Computed values

| Crystal | Symmetry | System | Functional | Result |
|---|---|---|---|---|
| Si2CGe | R3m | +4.5% biaxial strain in the (0001) plane | DFT (PBE) | density of states N(E) averaged over approximately E_F ± 0.2 eV 0.066 states/eV per atom; E_strain 40.11 meV/atom; average in-plane normal stress (+ tensile, − compressive) 8.481 GPa |
| MnPS3 | C2/m | - | rev-vdW-DF2 | net magnetization 0.00 μB/atom |